r2SCAN+rVV10 with HSE06 band edges gives Cm InGa3N4(010) [wurtzite (11-20)] on Fd-3m Si(110), fit 2 an E_v(InGa3N4) - E_v(Si) of -1.62 eV and an E_c(InGa3N4) - E_c(Si) of -0.544 eV.

r2SCAN+rVV10 with HSE06 band edges gives trigonal GeO2 (10-10)/AlGaN2 (100) [wurtzite (11-20)] an E_v(GeO2) - E_v(AlGaN2) of -1.20 eV and an E_c(GeO2) - E_c(AlGaN2) of -0.158 eV.

r2SCAN+rVV10 with HSE06 band edges gives CaF2 (111)/WS2 (0001) an E_v(CaF2) - E_v(WS2) of -4.46 eV and an E_c(CaF2) - E_c(WS2) of 3.53 eV.

r2SCAN+rVV10 with HSE06 band edges gives Al4CO4 (010)/SrAl4O7 (100) an E_v(Al4CO4) - E_v(SrAl4O7) of -0.428 eV and an E_c(Al4CO4) - E_c(SrAl4O7) of -0.811 eV.